Computed values

clean Ru(0001) surface, Cl atom (bonded to Si, and to Ru of the surface; one of 3 alike) of intact adsorbed SiCl4, coverage 0.99 per nm² by PBEsol ΔSCF on r2SCAN+rVV10 geometries (remark: not checked against measurements; at best metastable, as a reacted form is lower) → chemical shift of the chlorine 2p3/2 binding energy relative to chlorine bonded to silicon in SiCl4 vapour, corrected by adding the work function of the adsorbate-free surface -0.99 eV
clean (010) face of orthorhombic NiSi (Pnma, shortest axis b), Cl atom (bonded to Mo, and to 2 Ni of the surface) of intact adsorbed MoCl5, coverage 0.89 per nm² by RPBE ΔSCF on r2SCAN+rVV10 geometries (remark: not checked against measurements; the thin slab distorts; the surface is metastable, as it has a lower form; partly dissociated, with a bond stretched by over 18%; at best metastable, as a reacted form is lower) → chemical shift of the chlorine 2p3/2 binding energy relative to chlorine bonded to hydrogen in HCl vapour, corrected by adding the work function of the adsorbate-free surface -4.61 eV